Simulation summary

MoS2, nanosheet, keeping the MoSe2 lattice / DFT-PBEsol / IP 5.75 eV
LaMn2Co3 (P6/mmm) / DFT-PBEsol / crystallographic density Dx 8.346 g/cm³ / nearest-neighbor distance averaged over all atoms 2.485 angstrom / unit-cell parameter a 5.081 angstrom / unit cell dimension c 3.787 angstrom / mean distance d_avg of the 8 nearest atoms from the Co site 2.468 angstrom
NbP (No. 187) / DFT-PBE / V/N 16.1 Å^3/atom
orthorhombic ZnSb (No. 61), uniaxial strain ε = +1% along [100] / MACE-MPA-0+D3(BJ) (machine-learned potential) / ΔE vs. the undeformed cell 0.400 meV/atom / uniaxial stress (+ tensile, − compressive) 0.530 GPa
Ti3Fe3Sn2 (P-6m2), on the lattice of Mn3Fe3Sn2 / vdW-DF-C09 / density of electronic states g(E) within roughly 0.2 eV on either side of the Fermi level 1.168 states/eV per atom / spin polarisation near the Fermi level -8.27 % / maximum spin magnetic moment on a single atom 1.263 μ_B
SiO2 (Ima2), +1.5% biaxial strain in the (001) plane / PBE0@PBE / theoretical energy gap 8.13 eV [experiment: unstrained SiO2 (quartz, P3121): band gap = 9.0 eV (approximate)]
Heusler MnFe2Al (Fm-3m) / SevenNet-l3i5 (machine-learned potential) (remark: not the ground state) / V/N 11.5 Å^3/atom
Sn2Si5Ge7 (Imm2), Imm2 order with 29% unlike pairs / DFT-PBEsol / lowest Γ-point phonon frequency excluding acoustic modes (imaginary reported as negative) 42.95 cm-1
beta-HgS (No. 216) / SevenNet-0 (machine-learned potential) / incompressibility 45 GPa [experiment: HgS (phase not stated): bulk modulus = 68.6 GPa]
ordered Ge0.1Si0.9 (No. 160), uniaxial strain ε = +2% along [1-100] / SevenNet-0 (machine-learned potential) / V/N 20.9 Å^3/atom
Li2FeTe2 (P-4m2), spins alternating (001) planes / DFT-PBE / unit-cell parameter a 4.398 angstrom / unit cell dimension c 6.633 angstrom / crystallographic density Dx 4.206 g/cm³ / nearest-neighbor distance averaged over all atoms 2.722 angstrom
RuIr (No. 164) / DFT-PBE / V/N 14.2 Å^3/atom